DFT results

Q: What does r2SCAN molecular dynamics give for the recoil ejection of O from the surface of initially bare Al(100), then modified (added O: 0.8 per nm²) (kick along the outward normal to the O atom, which has 3 O-Al bonds to the surface and is outermost, 1.27 nm² cell at 0 K, one trajectory after a recoil of 9.129 eV)?
A: The O kinetic energy perpendicular to the surface at 5.24 fs is 8.00 eV, the O kinetic energy perpendicular to the surface at 11.12 fs is 5.58 eV, the O kinetic energy perpendicular to the surface at 17.1 fs is 3.61 eV, the O kinetic energy perpendicular to the surface at 26.12 fs is 2.33 eV, the O kinetic energy perpendicular to the surface at 36.97 fs is 1.67 eV and the O kinetic energy perpendicular to the surface at 47.34 fs is 1.32 eV.